First-principles data

- Ga2AlN2As (space group P3m1), at 2 GPa: DFT-PBEsol electronic density of states near the Fermi level (within about 0.4 eV) 0.141 states/eV per atom
- Au3Sn6BiSb2 (space group C2/m), +1.5% uniaxial strain along [001]: optB86b-vdW electronic density of states near the Fermi level (within about 0.4 eV) 0.481 states/eV per atom
- tetragonal SrMg6Ga2 (space group P4/mmm): TM (remark: doubtful: the cell isn't fully relaxed) electronic density of states near the Fermi level (within about 0.4 eV) 0.383 states/eV per atom
- Mg3Y6Cu2Ni (space group Cmmm), +1% biaxial strain in the (010) plane, other dimensions held: r²SCAN+rVV10 electronic density of states near the Fermi level (within about 0.4 eV) 0.702 states/eV per atom, ΔE vs. the undeformed cell 1.711 meV atom⁻¹, mean in-plane stress σ_∥ (positive = tensile) 1.139 GPa
- orthorhombic HfPt2 (space group Fmmm): DFT-HSE06 electronic density of states near the Fermi level (within about 0.4 eV) 0.413 states/eV per atom
- Ge13C (space group I-4m2), -1% biaxial strain in the (001) plane: AM05 electronic density of states near the Fermi level (within about 0.4 eV) 0.081 states/eV per atom
- monoclinic Ti4Co7Ni (space group P2/m), at 10 GPa: DFT-r2SCAN electronic density of states near the Fermi level (within about 0.4 eV) 1.239 states/eV per atom
- tetragonal RhPt2Al3 (space group P4/mmm): DFT-HSE06 electronic density of states near the Fermi level (within about 0.4 eV) 0.286 states/eV per atom
- rhombohedral CaNi4O8 (space group R-3m), -0.5% uniaxial strain along [0001]: DFT (LDA) electronic density of states near the Fermi level (within about 0.4 eV) 0.542 states/eV per atom, spin polarisation near the Fermi level 25.43 %, largest local magnetic moment (spin contribution) 1.245 μB
- trigonal Hf6CNO (space group P312): rev-vdW-DF2 electronic density of states near the Fermi level (within about 0.4 eV) 0.693 states/eV per atom, energy relative to the composition-weighted average of Hf6N2O and Hf6C2O in their P-31m forms -2.119 meV atom⁻¹
- orthorhombic Ag8CuNi (space group Cmmm): DFT-PBEsol electronic density of states near the Fermi level (within about 0.4 eV) 0.374 states/eV per atom, shear modulus (VRH average) 40.31 GPa, Young's modulus E in the Hill approximation 109.6 GPa, highest Gamma-point phonon wavenumber of the calculated cell 210.9 cm^-1, energy relative to the composition-weighted average of Ag4Cu and Ag4Ni in their I4/mmm forms -4.396 meV atom⁻¹, polycrystalline Poisson's ratio ν (Hill average) 0.359
- Mn4Co4BiSb3 (space group P-43m), on the lattice of Mn4Rh4BiSb3: DFT-PBEsol electronic density of states near the Fermi level (within about 0.4 eV) 0.852 states/eV per atom, spin polarisation near the Fermi level 49.61 %, largest local magnetic moment (spin contribution) 3.646 μB
- monoclinic Y5Si2O12 (space group C2/m): DFT-HSE06 electronic density of states near the Fermi level (within about 0.4 eV) 0.357 states/eV per atom
- trigonal Sr3TiAl2O9 (space group P-3m1), -0.5% biaxial strain in the (0001) plane: DFT-HSE06 electronic density of states near the Fermi level (within about 0.4 eV) 0.395 states/eV per atom, ΔE vs. the undeformed cell 0.589 meV atom⁻¹, mean in-plane stress σ_∥ (positive = tensile) -1.788 GPa
- monoclinic ordered ScSi0.5Ge0.5 (space group Pm): rSCAN electronic density of states near the Fermi level (within about 0.4 eV) 0.484 states/eV per atom
- triclinic Nb2TiSnS8 (space group P-1), +3% uniaxial strain along [001]: rev-vdW-DF2 electronic density of states near the Fermi level (within about 0.4 eV) 0.426 states/eV per atom
- Ti4O (space group Pm-3m): LDA+U electronic density of states near the Fermi level (within about 0.4 eV) 0.728 states/eV per atom
- orthorhombic LaRhC2 (space group Amm2): r²SCAN+D3(BJ)+SOC electronic density of states near the Fermi level (within about 0.4 eV) 0.180 states/eV per atom
- orthorhombic Nb3V2Zn (space group Cmmm): OFR2 electronic density of states near the Fermi level (within about 0.4 eV) 1.214 states/eV per atom
- In2TeN (space group P4/mmm): TPSS electronic density of states near the Fermi level (within about 0.4 eV) 0.286 states/eV per atom
- tetragonal CdMgSn (space group P4/nmm), on the lattice of CdMnSn: rVV10 electronic density of states near the Fermi level (within about 0.4 eV) 0.385 states/eV per atom, highest Gamma-point phonon wavenumber of the calculated cell 278.6 cm^-1
- orthorhombic Ti6HfNb2In3 (space group Cmmm), -2.4% biaxial strain in the (001) plane: rev-vdW-DF2 electronic density of states near the Fermi level (within about 0.4 eV) 1.149 states/eV per atom
- orthorhombic MnFeNiGa (space group Imm2): r²SCAN+rVV10 electronic density of states near the Fermi level (within about 0.4 eV) 0.634 states/eV per atom, spin polarisation near the Fermi level 53.85 %, largest local magnetic moment (spin contribution) 3.151 μB
- Fe4GaZn (space group P-1): HSEsol electronic density of states near the Fermi level (within about 0.4 eV) 0.368 states/eV per atom, spin polarisation near the Fermi level -38.06 %, largest local magnetic moment (spin contribution) 2.837 μB